Computed values

| compound | symmetry | case | method | remark | frequency of the lowest Γ-point optical mode (negative values denote imaginary frequencies) [cm⁻¹] |
|---|---|---|---|---|---|
| SnS$_{2}$ | - | nanosheet | r²SCAN | - | 198.5 |
| ZnCdMgO$_{3}$ | Cm | strained +4.5% in shear between [010] and [001] | SevenNet-l3i5 (machine-learned potential) | - | 87.98 |
| TlInNSb | P3m1 | - | GGA-PBEsol | - | 27.46 |
| Ruddlesden-Popper SnBa$_{2}$O$_{4}$ | I4/mmm | (001) biaxial strain, ε$_{∥}$ = -3.6%, ε$_{⊥}$ = 0 | vdW-DF-C09 | - | 109.9 |
| ZrNCl | - | sheet | WC | - | 66.36 |
| ScLaF$_{6}$ | P-3m1 | - | GGA-PBE | - | -177.8 |
| Ga$_{2}$InYN$_{4}$ | R3m | - | PET-MAD-S 1.6 (machine-learned potential) | - | -141.5 |
| B2AsSb | P3m1 | -2.4% biaxial strain in the (0001) plane, other dimensions held | PW91 | - | 106.6 |
| NbNF | Cmmm | - | GGA-PBEsol | - | -71.87 |
| ordered Sn$_{0.125}$Si$_{0.875}$ | Amm2 | -2% isotropic strain within the (001) plane | GGA-PBEsol | doubtful: differences from other cells or methods may come from unequal k-meshes, smearings or other settings | 47.27 |
| Zn$_{2}$MgSeTe$_{2}$ | P3m1 | - | revPBE+D3 | - | 31.74 |
| AlAuSe$_{2}$ | - | nanosheet, in-plane ε$_{xx}$ = ε$_{yy}$ = +0.75% | GGA-PBE | - | -57.23 |